At the harmonic transition-state theory on rev-vdW-DF2 level, the splitting of surface-bound CH₃CH₂I into surface-bound CH₂CH₂I and one hydrogen adatom on rhodium (111) precovered with methylcyclopentadienyl at an areal density of 1.9 nm⁻² (periodic surface cell of 1.57 square nanometres) (remark: this method missed its lab check on clean surfaces' barriers; any barrier to entering the layer is left out; only an estimate, as no saddle converged; may be too fast, as any rise to the separated fragments isn't counted; a reactant or product has no intact minimum; further bonds break past the saddle) shows a log10 of the probability of reaction per impinging gas molecule at 300 °C, provided the layer does not block it of -1.0. According to harmonic transition-state theory on r²SCAN+rVV10//rev-vdW-DF2, the surface reaction CH₃CH₂OH_ads → CH₃CHOH_ads + H_ads on Mo(110) with 2.9 × 10¹⁴ cm⁻² of preadsorbed (CH₃)₃CN (periodic surface cell of 1.75 square nanometres) (remark: the same calculation in rev-vdW-DF2 missed its lab check on clean surfaces' barriers; any barrier to entering the layer is left out) has a log10 of the probability of reaction per impinging gas molecule at 300 °C, provided the layer does not block it of -3.7. According to harmonic transition-state theory on r²SCAN+rVV10//rev-vdW-DF2, H₂* → 2 H* over amidinate-covered Ru(101̄5) at a Me-amd density of 2.4 nm⁻² (1.69 nm² cell, Me-amd: N,N'-dimethylacetamidinate) (remark: the same calculation in rev-vdW-DF2 missed its lab check on clean surfaces' barriers; any barrier to entering the layer is left out) has a log10 of the probability of reaction per impinging gas molecule at 300 °C, provided the layer does not block it of 0.0. At the harmonic transition-state theory on RPBE//rev-vdW-DF2 level, the transfer of one hydrogen atom from SiH₂I₂* to the surface, leaving SiHI₂*, on Ni/Si-terminated NiSi(111) at an initial coverage of 7.8 Ni* per nm² (periodic surface cell of 1.16 square nanometres) (remark: the path may rise further; only an estimate, as no saddle converged; further bonds break past the saddle) shows a log10 of the reaction probability per gas-surface collision at 300 °C of 0.0. At the harmonic transition-state theory on RPBE//rev-vdW-DF2 level, the reaction Si3H8* → SiH3SiH2* + SiH3* on Ni-terminated δ-Ni2Si(100) (axes b < a < c) precovered with 5.7 CO per nm² (1.05 nm² cell) (remark: the barrier may be too high, as the path starts above the reactants' lowest state) shows a log10 of the probability of reaction per impinging gas molecule at 300 °C, provided the layer does not block it of -17.3. At the harmonic transition-state theory on rev-vdW-DF2 level, the surface reaction HCHO_ads → HCO_ads + H_ads on Ir(111) with 7.8 × 10¹⁴ cm⁻² of preadsorbed CO (periodic surface cell of 1.03 square nanometres) (remark: this method missed its lab check on clean surfaces' barriers; the layer rearranges into a higher form than its reference, and a lower one may exist; any barrier to entering the layer is left out; the saddle is mainly another motion than the bond's breaking) shows a log10 of the probability of reaction per impinging gas molecule at 300 °C, provided the layer does not block it of -0.4. At the harmonic transition-state theory on optB88-vdW//rev-vdW-DF2 level, the reaction Al(C2H5)3* → Al(C2H5)2* + C2H5* on Al-terminated θ-CuAl2(001) precovered with 2.2 Me-amd per nm² (1.83 nm² cell, Me-amd: N,N'-dimethylacetamidinate) (remark: the same calculation in rev-vdW-DF2 missed its lab check on clean surfaces' barriers; the layer has a lower arrangement that the search missed; the barrier may be too high, as the path starts above the reactants' lowest state; the saddle has no imaginary mode on a rigid slab; the layer rearranges into a higher form than its reference, and a lower one may exist; may be too fast, as any rise to the separated fragments isn't counted) shows a log10 of the probability of reaction per impinging gas molecule at 300 °C, provided the layer does not block it of -0.7. According to harmonic transition-state theory on RPBE//rev-vdW-DF2, the reaction SiH₃Cl* → SiH₃* + Cl* on Si-terminated CoSi₂(111) precovered with 4.0 (Cp) per nm² (periodic surface cell of 1.49 square nanometres) (remark: the layer has a lower arrangement that the search missed; a structure isn't fully relaxed; a lower path, on which other bonds change too, may exist; the barrier may be too low, as DFT didn't follow the whole path) has a log10 of the probability of reaction per impinging gas molecule at 300 °C, provided the layer does not block it of -21.8.